According to r²SCAN+rVV10, cubic GeO3Tl (space group Pm-3m) has an a-axis plasma frequency of 4.45 eV, an ωp,b of 4.45 eV, a c-axis plasma frequency of 4.45 eV and a largest plasma energy ħω_p along any direction of 4.45 eV.

According to r²SCAN+rVV10, rutile NbO2 has an a-axis plasma frequency of 3.10 eV, an ωp,b of 3.10 eV, a c-axis plasma frequency of 6.71 eV and a largest plasma energy ħω_p along any direction of 6.71 eV.

According to r²SCAN+rVV10, half-Heusler NiSbTi has an a-axis plasma frequency of 2.41 eV, an ωp,b of 2.41 eV, a c-axis plasma frequency of 2.41 eV and a largest plasma energy ħω_p along any direction of 2.41 eV.

According to r²SCAN+rVV10, tetragonal Bi2Ga2Sn (space group I4/mmm) has an a-axis plasma frequency of 7.92 eV, an ωp,b of 7.92 eV, a c-axis plasma frequency of 7.07 eV and a largest plasma energy ħω_p along any direction of 7.92 eV.

According to r²SCAN+rVV10, AgTe3 (space group R-3m) has an a-axis plasma frequency of 6.16 eV, an ωp,b of 6.16 eV, a c-axis plasma frequency of 7.68 eV and a largest plasma energy ħω_p along any direction of 7.68 eV.

At the r²SCAN+rVV10 level, tetragonal AgHgZn (space group I4mm) shows an a-axis plasma frequency of 8.60 eV, an ωp,b of 8.60 eV, a c-axis plasma frequency of 6.98 eV and a largest plasma energy ħω_p along any direction of 8.60 eV.

At the r²SCAN+rVV10 level, rhombohedral Ba2BiCdO6 (space group R-3) shows an a-axis plasma frequency of 2.54 eV, an ωp,b of 2.54 eV, a c-axis plasma frequency of 2.75 eV and a largest plasma energy ħω_p along any direction of 2.75 eV.

At the r2SCAN level, tetragonal CaNd2Se2Te8 (space group P-4m2) shows an a-axis plasma frequency of 8.62 eV, an ωp,b of 8.62 eV, a c-axis plasma frequency of 0.24 eV and a r2SCAN Drude plasma frequency averaged in the layer plane of 8.62 eV.

At the r²SCAN+rVV10 level, trigonal CaMg2Sn2 (space group P-3m1) shows an a-axis plasma frequency of 3.69 eV, an ωp,b of 3.69 eV, a c-axis plasma frequency of 6.06 eV and a largest plasma energy ħω_p along any direction of 6.06 eV.

According to r²SCAN+rVV10, monoclinic Te4TiZr (space group P2/m) has an a-axis plasma frequency of 2.55 eV, an ωp,b of 2.41 eV, a c-axis plasma frequency of 1.59 eV and a largest plasma energy ħω_p along any direction of 2.55 eV.

According to r²SCAN+rVV10, rhombohedral BiSb2Te (space group R3m) has an a-axis plasma frequency of 8.70 eV, an ωp,b of 8.70 eV, a c-axis plasma frequency of 9.00 eV and a largest plasma energy ħω_p along any direction of 9.00 eV.

At the r²SCAN+rVV10 level, alpha′-Ag3In (space group Pm-3m) shows an a-axis plasma frequency of 8.63 eV, an ωp,b of 8.63 eV, a c-axis plasma frequency of 8.63 eV and a largest plasma energy ħω_p along any direction of 8.63 eV.

At the r²SCAN+rVV10 level, tetragonal Bi2Hg2Tl (space group I4/mmm) shows an a-axis plasma frequency of 6.94 eV, an ωp,b of 6.94 eV, a c-axis plasma frequency of 3.83 eV and a largest plasma energy ħω_p along any direction of 6.94 eV.

According to r²SCAN+rVV10, monoclinic S6YZr3 (space group C2/m) has an a-axis plasma frequency of 4.65 eV, an ωp,b of 4.48 eV, a c-axis plasma frequency of 2.63 eV and a largest plasma energy ħω_p along any direction of 4.66 eV.

At the r²SCAN+rVV10 level, hexagonal Ta3Te4 (space group P6_3/m) shows an a-axis plasma frequency of 0.63 eV, an ωp,b of 0.63 eV, a c-axis plasma frequency of 3.22 eV, a plasma frequency along the direction where it is highest of 3.22 eV and a plasma frequency ratio (largest/intermediate) of 5.1.

At the r²SCAN+rVV10 level, cubic InPt (space group Pm-3m) shows an a-axis plasma frequency of 8.23 eV, an ωp,b of 8.23 eV, a c-axis plasma frequency of 8.23 eV and a largest plasma energy ħω_p along any direction of 8.23 eV.

According to r²SCAN+rVV10, rhombohedral AsLu2Te (space group R-3m) has an a-axis plasma frequency of 4.69 eV, an ωp,b of 4.69 eV, a c-axis plasma frequency of 3.24 eV and a largest plasma energy ħω_p along any direction of 4.69 eV.

According to r²SCAN+rVV10, TlAs2O6 (space group P-31m) has an a-axis plasma frequency of 2.42 eV, an ωp,b of 2.42 eV, a c-axis plasma frequency of 3.55 eV and a largest plasma energy ħω_p along any direction of 3.55 eV.

At the r²SCAN+rVV10 level, orthorhombic InTe3Y4 (space group Cmmm) shows an a-axis plasma frequency of 3.28 eV, an ωp,b of 3.54 eV, a c-axis plasma frequency of 3.43 eV and a largest plasma energy ħω_p along any direction of 3.54 eV.

At the r²SCAN+rVV10 level, tetragonal GeTeTi (space group P4/nmm) shows an a-axis plasma frequency of 3.53 eV, an ωp,b of 3.53 eV, a c-axis plasma frequency of 1.13 eV and a largest plasma energy ħω_p along any direction of 3.53 eV.

At the r²SCAN+rVV10 level, cubic Ba2InO6Pb (space group Fm-3m) shows an a-axis plasma frequency of 2.26 eV, an ωp,b of 2.26 eV, a c-axis plasma frequency of 2.26 eV and a largest plasma energy ħω_p along any direction of 2.26 eV.

At the r²SCAN+rVV10 level, orthorhombic Lu3S2Se2 (space group Cmmm) shows an a-axis plasma frequency of 3.41 eV, an ωp,b of 4.18 eV, a c-axis plasma frequency of 4.30 eV and a largest plasma energy ħω_p along any direction of 4.30 eV.

According to r2SCAN, orthorhombic CaS3Ta (space group Pnma) has an a-axis plasma frequency of 0.63 eV, an ωp,b of 3.24 eV and a c-axis plasma frequency of 0.28 eV.

At the r²SCAN+rVV10 level, cubic LiS4Sn2 (space group Fd-3m) shows an a-axis plasma frequency of 3.23 eV, an ωp,b of 3.23 eV, a c-axis plasma frequency of 3.23 eV and a largest plasma energy ħω_p along any direction of 3.23 eV.

According to r2SCAN, rhombohedral CN2Na7 (space group R-3m) has an a-axis plasma frequency of 5.00 eV, an ωp,b of 5.00 eV, a c-axis plasma frequency of 0.08 eV and a ratio of the second-smallest to the smallest plasma frequency of 16.7.

At the r²SCAN+rVV10 level, tetragonal SiTiY (space group P4/nmm) shows an a-axis plasma frequency of 3.25 eV, an ωp,b of 3.25 eV, a c-axis plasma frequency of 1.83 eV and a largest plasma energy ħω_p along any direction of 3.25 eV.

According to r²SCAN+rVV10, orthorhombic K4Pd (space group Cmcm) has an a-axis plasma frequency of 2.96 eV, an ωp,b of 2.29 eV, a c-axis plasma frequency of 3.63 eV and a largest plasma energy ħω_p along any direction of 3.63 eV.

According to r²SCAN+rVV10, cubic Ba2O6SbSn (space group Fm-3m) has an a-axis plasma frequency of 3.66 eV, an ωp,b of 3.66 eV, a c-axis plasma frequency of 3.66 eV and a largest plasma energy ħω_p along any direction of 3.66 eV.

At the r²SCAN+rVV10 level, SrHf3S6 (space group C2/m) shows an a-axis plasma frequency of 4.27 eV, an ωp,b of 4.37 eV, a c-axis plasma frequency of 1.59 eV and a largest plasma energy ħω_p along any direction of 4.37 eV.

According to r²SCAN+rVV10, rhombohedral Ge2Se3 (space group R-3m) has an a-axis plasma frequency of 4.18 eV, an ωp,b of 4.18 eV, a c-axis plasma frequency of 2.78 eV and a largest plasma energy ħω_p along any direction of 4.18 eV.

According to r²SCAN+rVV10, cubic CaIn3N4 (space group P-43m) has an a-axis plasma frequency of 0.98 eV, an ωp,b of 0.98 eV, a c-axis plasma frequency of 0.98 eV and a largest plasma energy ħω_p along any direction of 0.98 eV.

At the r²SCAN+rVV10 level, cubic F12In5Na3 (space group Im-3) shows an a-axis plasma frequency of 2.43 eV, an ωp,b of 2.43 eV, a c-axis plasma frequency of 2.43 eV and a largest plasma energy ħω_p along any direction of 2.43 eV.